Simulation summary

Formula & Space group & System & Theory & Remark & Mean phonon-defect scattering rate at 0.5 THz (force-constant perturbation only) [ns⁻¹] & Mean phonon-defect scattering rate at 1 THz (force-constant perturbation only) [ns⁻¹] & Mean phonon-defect scattering rate at 1.5 THz (force-constant perturbation only) [ns⁻¹] & Mean phonon-defect scattering rate at 2 THz (force-constant perturbation only) [ns⁻¹] \\
\hline
GaInO4Zn & R3m & Mg_{In} defect, ordered model, q = +1, n_def = 1×10²⁰ cm⁻³, without phonon-carrier scattering & PBEsol (partly with r2SCAN force constants) + T-matrix and Boltzmann transport & the same calculation in r2SCAN missed its lab check on dopants that give free carriers; the defect's scattering is probably a little low; the real, disordered material conducts heat much less well & 0.072 & 1.4 & 9.9 & 30 \\